Computed values

SnSi6C7 [R3m], +3% uniaxial strain along [11-20], other dimensions held by GFN1-xTB (tight binding) → average electron effective mass 0.67 m₀
WSSe, isolated sheet, biaxial strain ε∥ = +1.6% by PW91 → average electron effective mass 0.32 m₀
Hf3ZrS7Se [Cm], uniaxially strained by +2.4% along [010] by PBE+D3(BJ) → average electron effective mass 0.52 m₀
ordered Ti0.5Zr0.5O2 [Pc] by PBEsol (remark: doubtful) → average electron effective mass 1.80 m₀